## V_N + F near the SiO$_{2}$/GaN(1-100) interface, at a depth of 0.5 Å in the GaN from interface 1
HSE06 results
remark: one site in one model; includes a wider rearrangement of the stack; not checked against measurements
binding energy (positive if bound) relative to a free F atom (charge +2 before and after): 4.42 eV
binding energy (positive if bound) relative to a free F atom (charge +1 before and after): 3.88 eV